DFT results

formula & space group & system & functional & remark & result \\
\hline
beta-Si3N4 & P63/m & S on N's site, on the N site with 3 Si neighbours at a mean 1.74 Å, net spin 1 μB at charge -2 and 0 μB at charge -3, in a metastable form at charge -2 & DD-r²SCAN & it has rearranged away from the named sites; one charge is never the lowest (negative U); a lower electronic state was found; such values missed their lab check & relaxation energy (charge -2, from the geometry of charge -3) 1.25 eV; Huang Rhys factor (charge -2, from the geometry of charge -3) 36; effective phonon energy (charge -2, along the -2/-3 configuration coordinate) 30 meV; relaxation energy (charge -3, from the geometry of charge -2) 1.47 eV; Huang Rhys factor (charge -3, from the geometry of charge -2) 45; effective phonon energy (charge -3, along the -2/-3 configuration coordinate) 29 meV \\
hexagonal La$_2$O$_3$ & - & substitutional Y on the La site, total magnetization (μB): 1 for q = +1, 0 for q = 0 & HISS & such values missed their lab check & relaxation energy (charge +1, from the geometry of charge 0) 1.12 eV; Huang Rhys factor (charge +1, from the geometry of charge 0) 42; effective phonon energy (charge +1, along the +1/0 configuration coordinate) 22 meV; relaxation energy (charge 0, from the geometry of charge +1) 1.17 eV; Huang Rhys factor (charge 0, from the geometry of charge +1) 44; effective phonon energy (charge 0, along the +1/0 configuration coordinate) 22 meV \\
Si & - & Ni on a lattice site, total magnetization (μB): 1 for q = -1, 2 for q = -2 & r2SCAN meta-GGA & the spin is unsure; one charge would lose its carrier to a band; such values missed their lab check & relaxation energy (charge -1, from the geometry of charge -2) 0.10 eV; Huang Rhys factor (charge -1, from the geometry of charge -2) 4.7; effective phonon energy (charge -1, along the -1/-2 configuration coordinate) 21 meV; relaxation energy (charge -2, from the geometry of charge -1) 0.10 eV; Huang Rhys factor (charge -2, from the geometry of charge -1) 4.9; effective phonon energy (charge -2, along the -1/-2 configuration coordinate) 21 meV \\
α-quartz SiO$_2$ & - & substitutional Pd on the Si site, spin magnetic moments of 1 and 0 μB in charge states -1 and -2, respectively, metastable in charge state -2 & DD-r²SCAN & a lower electronic state was found; a lower state was found; such values missed their lab check & relaxation energy (charge -1, from the geometry of charge -2) 1.27 eV; Huang Rhys factor (charge -1, from the geometry of charge -2) 79; effective phonon energy (charge -1, along the -1/-2 configuration coordinate) 12 meV; relaxation energy (charge -2, from the geometry of charge -1) 1.43 eV; Huang Rhys factor (charge -2, from the geometry of charge -1) 56; effective phonon energy (charge -2, along the -1/-2 configuration coordinate) 20 meV \\
zinc blende Si$_{0.5}$Ge$_{0.5}$ & F$\bar{4}$3m & substitutional C on the Si site next to a Si monovacancy, alloy with ordered site occupancy, spin-only moment 1 μ_B at charge state +1, 0 μ_B at charge state 0 & HSE06 hybrid DFT & the same atoms are lower as another defect; the spin is unsure; may be a broken-symmetry spin state; such values missed their lab check & relaxation energy (charge +1, from the geometry of charge 0) 0.12 eV; Huang Rhys factor (charge +1, from the geometry of charge 0) 14; effective phonon energy (charge +1, along the +1/0 configuration coordinate) 9 meV; relaxation energy (charge 0, from the geometry of charge +1) 0.12 eV; Huang Rhys factor (charge 0, from the geometry of charge +1) 13; effective phonon energy (charge 0, along the +1/0 configuration coordinate) 9 meV \\
4H-SiC & - & interstitial Si, spin magnetic moments of 0 and 1 μB in charge states +4 and +3, respectively, metastable in charge state +4 & r2SCAN meta-GGA & one charge is never the lowest (negative U); one charge would lose its carrier to a band; such values missed their lab check & relaxation energy (charge +4, from the geometry of charge +3) 0.32 eV; Huang Rhys factor (charge +4, from the geometry of charge +3) 5.9; effective phonon energy (charge +4, along the +4/+3 configuration coordinate) 44 meV; relaxation energy (charge +3, from the geometry of charge +4) 0.35 eV; Huang Rhys factor (charge +3, from the geometry of charge +4) 6.1; effective phonon energy (charge +3, along the +4/+3 configuration coordinate) 49 meV \\
monoclinic Ga$_2$O$_3$ & - & substitutional Tc on the Ga site, Ga site, CN = 6 (O), d$_{avg}$ = 2.00 Å, M = 3 μB (q = +1), 2 μB (q = 0) & DD-r²SCAN & such values missed their lab check & relaxation energy (charge +1, from the geometry of charge 0) 0.90 eV; Huang Rhys factor (charge +1, from the geometry of charge 0) 15; effective phonon energy (charge +1, along the +1/0 configuration coordinate) 54 meV; relaxation energy (charge 0, from the geometry of charge +1) 0.90 eV; Huang Rhys factor (charge 0, from the geometry of charge +1) 15; effective phonon energy (charge 0, along the +1/0 configuration coordinate) 53 meV \\
m-HfO$_2$ & - & substitutional P on the O site, O site in a shell of 3 Hf, mean radius 2.08 Å, charge states +6 and +5 with net moments of 1 μB and 0 μB respectively, the +5 state being metastable & r2SCAN meta-GGA & it has rearranged away from the named sites; one charge is never the lowest (negative U); an unsure charge correction; such values missed their lab check & relaxation energy (charge +5, from the geometry of charge +6) 2.09 eV \\
α-Al2O3 & R-3c & Os on Al's site, net spin 1 μB at charge -2 and 0 μB at charge -3 & DD-r²SCAN & one charge is never the lowest (negative U); a lower electronic state was found; such values missed their lab check & relaxation energy (charge -2, from the geometry of charge -3) 3.05 eV; relaxation energy (charge -3, from the geometry of charge -2) 3.04 eV \\
InGaZnO4 & P2/m & P on O's site, with its cations ordered, on the O site with 3 In + 1 Zn neighbours at a mean 2.12 Å, net spin 0 μB at charge +7 and 1 μB at charge +6, in a metastable form at charge +6 & HSE06 hybrid DFT & it has rearranged away from the named sites; one charge is never the lowest (negative U); an unsure charge correction; such values missed their lab check & relaxation energy (charge +7, from the geometry of charge +6) 1.19 eV; Huang Rhys factor (charge +7, from the geometry of charge +6) 55; effective phonon energy (charge +7, along the +7/+6 configuration coordinate) 18 meV; effective phonon energy (charge +6, along the +7/+6 configuration coordinate) 16 meV; emission width at 0 K (hole capture at charge +6) 0.46 eV \\
GaN & - & interstitial Pt, total magnetization (μB): 0 for q = +2, 1 for q = +1 & HISS & such values missed their lab check & relaxation energy (charge +2, from the geometry of charge +1) 1.16 eV; Huang Rhys factor (charge +2, from the geometry of charge +1) 53; effective phonon energy (charge +2, along the +2/+1 configuration coordinate) 20 meV; relaxation energy (charge +1, from the geometry of charge +2) 0.78 eV; Huang Rhys factor (charge +1, from the geometry of charge +2) 45; effective phonon energy (charge +1, along the +2/+1 configuration coordinate) 15 meV \\
monoclinic ZrO$_2$ & - & substitutional Rh on the Zr site, spin magnetic moments of 1 and 0 μB in charge states -4 and -5, respectively, metastable in charge state -5 & r2SCAN meta-GGA & one charge is never the lowest (negative U); it has rearranged away from the named sites; one charge would lose its carrier to a band; from an extrapolated curve; such values missed their lab check & relaxation energy (charge -5, from the geometry of charge -4) 1.52 eV \\